Crystal  Symmetry  System  Method  Remark  Result
monoclinic TiVTe4  P2/m  free-standing 2D crystal, 2-layer slab  PBE+D3(BJ)  -  cleaving energy 0.67 J/m2
hexagonal YPtGa  P-62m  -  SevenNet-l3i5 (machine-learned potential)  -  V/N 20.0 Å^3/atom
spinel CdIn2O4  -  neutral V_O center, pure-element reservoirs, 28-atom supercell  PBE+D3(BJ)  doubtful: it includes the strain energy of another functional's geometry  E_f 3.72 eV
trigonal NbCrN2  P3m1  -  optB86b-vdW  -  density of states within about 0.4 eV of the Fermi energy 0.603 states/eV per atom; spin polarisation near the Fermi level 0.49 %; maximum site-projected spin moment 1.733 μB
rhombohedral GeTiO3  R-3  free-standing 2D crystal, layer number N = 1  r²SCAN+rVV10  doubtful  nearest-neighbor distance averaged over all atoms 1.912 Å
rhombohedral InGaSSe  R3m  -  PBE+D3  -  B_0 29 GPa
rhombohedral GaSbTe3  R3m  Pb_Ga center, 25% Pb substitution  rev-vdW-DF2  -  density of states within about 0.4 eV of the Fermi energy 0.423 states/eV per atom
trigonal MoSeS  P-3m1  Bi_Mo center (next to 6 S), 1 out of 12  DFT (PBEsol)  doubtful  net spin magnetic moment per cell 0.084 μB; maximum site-projected spin moment 0.021 μB
monoclinic W2MoCrN4(010)  Cm  5.7 Å thick film  DFT (PBE)  doubtful: it includes the strain energy of another functional's geometry  surface energy σ 2.13 J/m2
hexagonal close-packed Ir(10-10)  -  9.4 Å thick film  vdW-DF-C09  -  surface energy σ 3.36 J/m2
AlSb  F-43m  (110) surface, 8.8 Å film  RPBE  -  surface energy σ 0.46 J/m2
PbSrNb2O6  I-42m  (100) surface, 5.7 Å film  r2SCAN meta-GGA  -  calculated band gap E_g 0.00 eV